Simulation summary

At the mBEEF level, Zr5Ru4In in P4/mmm (-1.2% uniaxial strain along [100]) shows an energy relative to the unstrained cell of 2.611 meV/atom and a uniaxial stress, positive in tension of -3.268 GPa.
According to PET-OMAD-S (machine-learned potential), Pb4CdTe5 in I4/mmm (+2% biaxial strain in the (001) plane) has an energy relative to the unstrained cell of 8.287 meV/atom and a mean in-plane stress, positive in tension of 1.954 GPa.
At the GGA-PBEsol level, delafossite copper aluminum oxide in R-3m (+3% uniaxial strain along [1-100]) shows an energy relative to the unstrained cell of 6.633 meV/atom and a uniaxial stress, positive in tension of 7.557 GPa.
According to SOGGA11, Sn3Ge3Se5Te in P4mm (-1.6% biaxial strain in the (001) plane) has an energy relative to the unstrained cell of 9.047 meV/atom and a mean in-plane stress, positive in tension of -3.632 GPa.
At the EAM (force field) level, PtAuAg2 in R-3m (-1.2% uniaxial strain along [0001]) shows an energy relative to the unstrained cell of 0.972 meV/atom and a uniaxial stress, positive in tension of -1.639 GPa.
At the r²SCAN+D3(BJ) level, C4H16Cl6N2Pt in Immm (-0.8% uniaxial strain along [100]) shows an energy relative to the unstrained cell of 0.051 meV/atom and a uniaxial stress, positive in tension of -0.161 GPa.
At the rSCAN level, elpasolite Cs2NaYBr6 in Fm-3m (+0.8% biaxial strain in the (001) plane) shows an energy relative to the unstrained cell of 0.490 meV/atom and a mean in-plane stress, positive in tension of 0.319 GPa.
At the CHGNet 0.3.0 (machine-learned potential) level, Hf12Te3S in P1 (+1.2% biaxial strain in the (001) plane) shows an energy relative to the unstrained cell of 2.427 meV/atom and a mean in-plane stress, positive in tension of 1.526 GPa.
According to HISS, UMn2Ge2 in I4/mmm (+3.6% biaxial strain in the (001) plane) (remark: doubtful) has an energy relative to the unstrained cell of 20.58 meV/atom and a mean in-plane stress, positive in tension of 4.461 GPa.
According to CHGNet 0.3.0 (machine-learned potential), GaAl3As4 in R3m (-1% biaxial strain in the (0001) plane) has an energy relative to the unstrained cell of 0.785 meV/atom and a mean in-plane stress, positive in tension of -0.598 GPa.
According to HSE, Y7Ni2TeSe in Imm2 (+0.5% uniaxial strain along [001]) has an energy relative to the unstrained cell of 0.156 meV/atom and a uniaxial stress, positive in tension of 0.342 GPa.
According to PET-MAD-S 1.6+D3(BJ) (machine-learned potential), alpha′-gallium(III) sulfide in Cc (+3.38% shear strain between [001] and [010]) has an energy relative to the unstrained cell of 2.067 meV/atom and a shear stress of 0.914 GPa.
At the r²SCAN level, m-hafnium oxide (+1.5% shear strain between [010] and [001]) shows an energy relative to the unstrained cell of 0.841 meV/atom and a shear stress of 1.575 GPa.
At the r²SCANh level, CdHg4SeTe4 in Imm2 (-1% biaxial strain in the (001) plane) shows an energy relative to the unstrained cell of 0.872 meV/atom and a mean in-plane stress, positive in tension of -0.418 GPa.
At the PET-OMAD-S+D3(BJ) (machine-learned potential) level, TaNb2VN4 in Pmm2 (+2% biaxial strain in the (001) plane) shows an energy relative to the unstrained cell of 17.03 meV/atom and a mean in-plane stress, positive in tension of 13.48 GPa.
According to r²SCAN, In3Ga4SbAs6 in R3m (+1% biaxial strain in the (0001) plane) has an energy relative to the unstrained cell of 2.032 meV/atom and a mean in-plane stress, positive in tension of 1.291 GPa.
According to r²SCAN+D3(BJ), orthorhombic silicon diselenide in Ibam (-3% biaxial strain in the (001) plane) has an energy relative to the unstrained cell of 5.094 meV/atom and a mean in-plane stress, positive in tension of -1.031 GPa.
According to GFN1-xTB (tight binding), anatase titanium dioxide in I4_1/amd (+3.38% shear strain between [001] and [100]) has an energy relative to the unstrained cell of 1.496 meV/atom and a shear stress of 1.488 GPa.
According to MEAM (force field), Fe5Al3 in Cmmm (-0.75% uniaxial strain along [001]) has an energy relative to the unstrained cell of 0.377 meV/atom and a uniaxial stress, positive in tension of -1.309 GPa.
According to PET-MAD-S 1.6 (machine-learned potential), LaY5Bi6 in C2/m (-2.4% uniaxial strain along [100], other dimensions held) has an energy relative to the unstrained cell of 4.944 meV/atom and a uniaxial stress, positive in tension of -2.091 GPa.
At the PET-OMat-S (machine-learned potential) level, Mg3Y4Ag in P4/mmm (-0.5% biaxial strain in the (110) plane) shows an energy relative to the unstrained cell of 0.390 meV/atom and a mean in-plane stress, positive in tension of -0.476 GPa.
According to r²SCAN+D3(BJ), Hf2TiSSe5 in P3m1 (+1.5% biaxial strain in the (0001) plane, other dimensions held) has an energy relative to the unstrained cell of 4.629 meV/atom and a mean in-plane stress, positive in tension of 2.209 GPa.
According to GGA-PBEsol, niobium (Nb) (+5.4% shear strain between [110] and [001]) (remark: doubtful: the k-mesh, or the interpolation on it, may be too coarse) has an energy relative to the unstrained cell of 3.086 meV/atom and a shear stress of 0.937 GPa.
At the MACE-MPA-0 (machine-learned potential) level, TaMoRuCo4Rh in Amm2 (-1.5% uniaxial strain along [100]) shows an energy relative to the unstrained cell of 3.254 meV/atom and a uniaxial stress, positive in tension of -5.456 GPa.
At the PET-OMat-S (machine-learned potential) level, Si3Ge6C in R3m (-1% uniaxial strain along [0001]) shows an energy relative to the unstrained cell of 0.996 meV/atom and a uniaxial stress, positive in tension of -1.574 GPa.
At the rev-vdW-DF2 level, Ge2Sb4SeTe7 in Pm (+2.25% shear strain between [010] and [001]) shows an energy relative to the unstrained cell of 1.098 meV/atom and a shear stress of 0.510 GPa.
At the MACE-MPA-0 (machine-learned potential) level, Hf6VSb2 in P-62m (+3.6% shear strain between [1-100] and [0001]) shows an energy relative to the unstrained cell of 6.044 meV/atom and a shear stress of 2.530 GPa.
At the PET-OMAD-S (machine-learned potential) level, CsZnP in P-6m2 (-0.8% uniaxial strain along [1-100]) shows an energy relative to the unstrained cell of 0.457 meV/atom and a uniaxial stress, positive in tension of -0.706 GPa.
According to r²SCAN, Hf2S in P63/mmc (-0.8% uniaxial strain along [1-100]) has an energy relative to the unstrained cell of 0.667 meV/atom and a uniaxial stress, positive in tension of -1.331 GPa.
According to MACE-MPA-0 (machine-learned potential), CeCuHf2N4 in Cmcm (+2.4% biaxial strain in the (001) plane, other dimensions held) has an energy relative to the unstrained cell of 18.75 meV/atom and a mean in-plane stress, positive in tension of 9.613 GPa.
According to PET-MAD-S 1.6 (machine-learned potential), Al5BNP3As2 in Pm (-1% biaxial strain in the (100) plane) has an energy relative to the unstrained cell of 2.222 meV/atom and a mean in-plane stress, positive in tension of -2.012 GPa.
At the Stillinger-Weber (force field) level, Cd5ZnS2Te4 in Cm (+3% biaxial strain in the (001) plane, other dimensions held) shows an energy relative to the unstrained cell of 19.31 meV/atom and a mean in-plane stress, positive in tension of 3.304 GPa.